Computed values

Q: What does r2SCAN give for WGeSi (Cmmm, #65)?
A: The energy of formation is -0.06 eV per atom.

Task: estimate the SevenNet-0 (machine-learned potential) result for Pd₂Ni₂SeSTe₂ (P3m1, #156) (superlattice with 1/1 periodicity) (remark: doubtful: it relaxed to a cell whose proportions differ from the given one's by over 8%).
Answer: energy of formation -0.23 eV per atom

Q: What does PBEsol give for SrGaSi (Pmma) (1 + 1 superlattice)?
A: The energy of formation is -0.45 eV per atom.

Q: What does MACE-MPA-0+D3(BJ) (machine-learned potential) give for a 2D form of InGaSeTe?
A: The energy of formation is -0.35 eV per atom.

Task: estimate the PBE result for orthorhombic palladium monogermanide.
Answer: energy of formation -0.45 eV per atom

Q: What does WC give for BiTeF (P6₃mc, #186) (remark: doubtful: it includes the strain energy of another functional's geometry)?
A: The energy of formation is -1.08 eV per atom.

Task: estimate the LDA result for a sheet of InGaSSe (remark: doubtful: it includes the strain energy of another functional's geometry).
Answer: energy of formation -0.53 eV per atom

Task: estimate the PBEsol result for Re₃Ga (I4/mmm, #139).
Answer: energy of formation 0.26 eV per atom

Task: estimate the PET-OMAD-S (machine-learned potential) result for TiMoGe₂ (P6̄m2, #187).
Answer: energy of formation -0.31 eV per atom

Q: What does PET-OMat-S (machine-learned potential) give for YAl₂SiGe (P3̄m1, #164) (superlattice with 2/2 periodicity)?
A: The energy of formation is -0.40 eV per atom.

Task: estimate the PBEsol result for TiTaWVC₂ (Pm, #6) (superlattice with 1/1 periodicity) (remark: doubtful: it includes the strain energy of another functional's geometry).
Answer: energy of formation -0.52 eV per atom

Task: estimate the PW91 result for Ni₂AgCuSn₄ (P2/m, #10) (remark: doubtful: it includes the strain energy of another functional's geometry).
Answer: energy of formation -0.11 eV per atom

Q: What does r2SCAN give for Sn2Pb2SSe3 (Pm) (4 + 4 superlattice) (remark: doubtful: it includes the strain energy of another functional's geometry)?
A: The energy of formation is -0.54 eV per atom.

Task: estimate the WC result for Ti₂TaNbCu₂Ru₂ (Pmmm, #47) (superlattice with 1/1 periodicity) (remark: doubtful: it includes the strain energy of another functional's geometry).
Answer: energy of formation -0.21 eV per atom

Q: What does AM05 give for Ti₂W₂CN (Imm2, #44) (remark: doubtful: it includes the strain energy of another functional's geometry)?
A: The energy of formation is -0.60 eV per atom.

Q: What does PET-OMAD-S (machine-learned potential) give for Y₂PtAuZn₂ (P4mm, #99) (superlattice with 1/1 periodicity)?
A: The energy of formation is -0.66 eV per atom.

Q: What does SevenNet-l3i5+D3(BJ) (machine-learned potential) give for a 2D form of MoSSe?
A: The energy of formation is -0.74 eV per atom.

Task: estimate the PBEsol result for ZnInPS (R3m).
Answer: energy of formation -0.44 eV per atom

Task: estimate the WC result for ordered Ta₀.₅Nb₀.₅Sb₂ (P2/c, #13) (superlattice with 2/2 periodicity).
Answer: energy of formation -0.20 eV per atom

Q: What does PBE give for Mn₃Fe₃SnGe (P6̄m2, #187) (superlattice with 1/1 periodicity) (remark: doubtful: it includes the strain energy of another functional's geometry)?
A: The energy of formation is 0.07 eV per atom.

Q: What does SevenNet-0 (machine-learned potential) give for La2SbF2Br (P4mm) (remark: doubtful: it relaxed to a cell whose proportions differ from the given one's by over 8%)?
A: The energy of formation is -2.61 eV per atom.

Q: What does r2SCAN give for CoNiGe₄ (P4/mmm, #123) (remark: doubtful: it includes the strain energy of another functional's geometry)?
A: The energy of formation is -0.09 eV per atom.

Task: estimate the PBEsol result for Hf2N (P42/mnm).
Answer: energy of formation -1.39 eV per atom

Task: estimate the PET-OMat-S (machine-learned potential) result for Mn₂CuCoSnGe (P6̄m2, #187) (superlattice with 1/1 periodicity).
Answer: energy of formation 0.00 eV per atom

Task: estimate the SevenNet-0 (machine-learned potential) result for ZrSnGeSiO₈ (Pm, #6) (superlattice with 1/1 periodicity).
Answer: energy of formation -2.23 eV per atom

Q: What does PBE+D3(BJ) give for MoSeTe (P6̄m2, #187)?
A: The energy of formation is -0.45 eV per atom.

Q: What does WC give for TiPdPtNiSi₄ (Pm, #6) (superlattice with 1/1 periodicity) (remark: doubtful: it includes the strain energy of another functional's geometry)?
A: The energy of formation is -0.54 eV per atom.

Q: What does LDA give for RbAgY₂F₈ (P2₁/m, #11) (superlattice with 2/2 periodicity)?
A: The energy of formation is -3.71 eV per atom.

Q: What does PBE+D3(BJ) give for a 2D form of ZrS₂ (zirconium disulphide)?
A: The energy of formation is -1.59 eV per atom.

Task: estimate the PBE result for Y₂ScInN₄ (R3̄m, #166) (superlattice with 1/1 periodicity) (remark: doubtful: it includes the strain energy of another functional's geometry).
Answer: energy of formation -1.22 eV per atom

Task: estimate the r²SCAN+D3(BJ) result for a 2D form of TaS₂ (tantalum disulphide).
Answer: energy of formation -1.15 eV per atom

Task: estimate the r2SCAN result for Cs₂WBr₃Cl₃ (R3m, #160) (superlattice with 1/1 periodicity).
Answer: energy of formation -1.48 eV per atom